Calculated properties

Task: estimate the RPBE//rev-vdW-DF2 result for the reaction CH3CHCHCH* → CH3CCHCH* + H* on Si-terminated PtSi(011) (axes b < a < c) (remark: the barrier may be too low, as DFT didn't follow the whole path).
Answer: activation energy from the adsorbed reactant 1.55 eV

Task: estimate the r²SCAN molecular dynamics result for one impact of a neutral 15 eV He atom on adsorbate-free W(100) (incident along the normal, on a line that passes 0.77 Å from W at the top and 1.23 Å from W 1.5 Å below the top, slab at 0 K, at the moment of the greatest force on the projectile) (remark: one trajectory, not a mean).
Answer: total force on the impinging particle 42.5 eV/Å, separation between the projectile and its nearest W neighbour 1.19 Å, vertical distance of the projectile below the host's top atom (negative above it) -0.79 Å and instantaneous projectile kinetic energy 5.18 eV